DFT results

Compound & Case & Theory & Remark & log10 of the prefactor of the reaction from the adsorbed state in s⁻¹ at 250 °C \\
\hline
bare Ru(0001) & reaction [C4H7O2]* + HfCl4 → Cl* + [C4H7O2]HfCl3* at a full inhibitor layer of butanoic acid (bound by nPrCOOH → C4H7O2* + ½ H2; 6.3 per nm²), less one molecule per cell,, 1.57 nm² cell, gas at 10 Pa & transition-state theory on r2SCAN+rVV10 & not checked against measurements; from a constrained structure, not a true saddle; the top may be a constrained point on the way into the layer; with estimated vibrations & 12.0 \\